Computed values

- Be₄ZnS₅ (space group I4̄, no. 82): r2SCAN net spin moment 0.0 μB/atom
- CdSn3GeTe4Se (space group P3m1): r²SCANh net spin moment 0.0 μB/atom
- NiO2 (space group Pnnm): r²SCAN+U net spin moment 0.0 μB/atom
- Pb₅Po₂Te₂ (space group P4/nmm, no. 129): r²SCAN+rVV10 net spin moment 0.0 μB/atom
- In₂Be₃Te₄ (space group I4̄m2, no. 119): r2SCAN net spin moment 0.0 μB/atom
- Cu4Ge2HI4Br (space group P-3m1): HSE06+D3 net spin moment 0.0 μB/atom
- Ac₂Sb₃S₂ (space group Cmcm, no. 63): r2SCAN net spin moment 0.0 μB/atom
- diselenium pentoxide (space group P2₁/c, no. 14): r²SCAN+D4 net spin moment 0.0 μB/atom